Simulation summary

Formula; System; Functional; Remark; Result
a free-standing (100) film of 8 cation layers cut from tetragonal (P42/nmc) HfO2; indexed on a 3.6 × 3.6 × 5.2 Å cell, at +3% biaxial strain, bare; r²SCAN+rVV10; "not checked against measurements; the film left that phase as it relaxed, and what it became depends on the search"; "mean d(M–O_3c) at the surface 2.16 Å; average Bader charge of surface O_3c -1.31 e"
unsupported (101) nanosheet comprising 5 cationic layers of t-Hf0.5Zr0.5O2 (P42/nmc); bare slab biaxially strained by -3%, Hf and Zr on alternating cation planes, indices based on a 3.6 × 3.6 × 5.2 Å unit cell; r²SCAN+rVV10; not checked against measurements; "⟨d_M–O⟩ for μ_3-O at the positive polar surface 2.19 Å; mean QTAIM charge of O with 3 nearest-neighbour cations at the polarisation's positive face -1.34 e; ⟨d_M–O⟩ for μ_4-O at the positive polar surface 2.21 Å; mean QTAIM charge of O with 4 nearest-neighbour cations at the polarisation's positive face -1.34 e"